First-principles data

[r2SCAN on HSE06 geometries] cubic GaAs, cobalt dopant on a gallium site (CoGa), charge -1, spin 3/2, about Td symmetry, nucleus: As with 1 Co at 2.42 Å and 3 Ga at 2.43 Å, 2.42 Å from the atom with the most spin, mean of 4 alike: ⁷⁵As nuclear quadrupole coupling constant = -70.0 MHz, net spin within the atom's Voronoi cell = 0.062 electrons